α-MnTe (P63/mmc): calculated and measured properties

### Static dielectric constant
| source | value | notes |
|---|---|---|
| PBEsol+U | 23.2 | calculated |
| lab | 19.3 | hexagonal, single crystal, 300 K, unpolarised light, Kramers-Kronig of IR reflectance |

### Formation energy
| source | value | notes |
|---|---|---|
| GGA-PBE | -0.165 eV/atom | calculated |
| r2SCAN+U | -0.557 eV/atom | calculated |
| RPBE | -0.242 eV/atom | calculated |
| r²SCAN | -0.559 eV/atom | calculated |
| r2SCAN+rVV10 | -0.556 eV/atom | calculated |
| MACE-MPA-0 (machine-learned potential) | -0.142 eV/atom | calculated |
| GGA-PBEsol | -0.064 eV/atom | calculated |
| HSE | -0.709 eV/atom | calculated |
| lab | -109.2 kJ/mol, or -0.5659 eV/atom | formation enthalpy, hexagonal, 298 K |
| lab | -26.6 kcal/mol, or -0.577 eV/atom | formation enthalpy, 298 K, calorimetry |
| lab | -26.2 kcal/mol, or -0.568 eV/atom | formation enthalpy, 298 K, vaporisation measurements |

### Band gap
| source | value | notes |
|---|---|---|
| PBEsol with ACBN0's U's | 1.24 eV | calculated |
| HSE06+D3 | 1.27 eV | calculated |
| SCAN | 0.56 eV | calculated |
| HSE | 1.34 eV | calculated |
| RPBE | 0.21 eV | calculated |
| r²SCAN | 0.83 eV | calculated |
| r2SCAN+U | 1.09 eV | calculated |
| LDA | 0.00 eV | calculated |
| revPBE | 0.00 eV | calculated |
| MS2 | 0.40 eV | calculated |
| GW (G0W0@r2SCAN) | 1.25 eV | calculated |
| GGA-PBE | 0.00 eV | calculated |
| r2SCAN+rVV10 | 0.74 eV | calculated |
| lab | 1.3 eV | NiAs type |
| lab | 1.27 eV | NiAs type |
| lab | 1.35 eV | optical gap, hexagonal, 80 K, optical absorption |
| lab | 1.25 eV | optical gap, hexagonal, 300 K, optical absorption and reflection |